Simulation summary

Within HSE06, a C dangling bond (backed by three Si) with added NH2 near the interface of Al2O3 on 4H-SiC(0001) (4H-SiC(000-1) C-face/Al2O3, interface no. 2, 1.1 Å on the semiconductor side) (remark: one site in one model; the site was built around H, so may be tight; a lower structure may be missing; the passivant also bonds to other atoms; its depth differs with its charge; not checked against measurements) is found to have an E_b (positive if bound) relative to an isolated NH2 radical at fixed charge 0 of 2.17 eV, a binding energy (positive if bound) relative to a free NH2 radical (Fermi level at the VBM of 4H-SiC) of 2.17 eV, a binding energy (positive if bound) relative to a free NH2 radical (Fermi level at mid-gap of 4H-SiC) of 1.87 eV and a binding energy (positive if bound) relative to a free NH2 radical (Fermi level at the CBM of 4H-SiC) of 0.30 eV.

a Ge dangling bond (backed by two O and one Ge) with added NH2 near the interface of GeO2 on Ge(001) (model 2) (distance from interface 1 into the amorphous GeO2: 1.2 Å) was studied in r2SCAN (remark: one site in one model; the site was built around H, so may be tight; a lower structure may be missing; its depth differs with its charge; not checked against measurements), where its E_b (positive if bound) relative to an isolated NH2 radical at fixed charge 0 equals 3.59 eV, its NH2 dissociation energy to the free NH2 radical, Fermi level at the valence-band edge of germanium equals 3.29 eV, its binding energy (positive if bound) relative to a free NH2 radical, Fermi level at mid-gap of Ge equals 3.42 eV and its E_bind (gas-phase NH2 radical reference, >0 = bound), E_F = E_CBM of Ge equals 3.47 eV.